Within r²SCAN+rVV10, a Hf atom (bonded to 4 N, and to P of the surface) of intact adsorbed Hf(NMe2)4 on bare InP(110) surface (coverage 0.68 × 10¹⁴ cm⁻²) is found to have a shortest Hf–N bond of 2.01 angstrom, a largest bond length d(Hf–N) of 2.19 angstrom, a Hf–P(surf) bond length of 2.84 angstrom and a height relative to the topmost heavy atom of the surface before adsorption of 2.4 angstrom.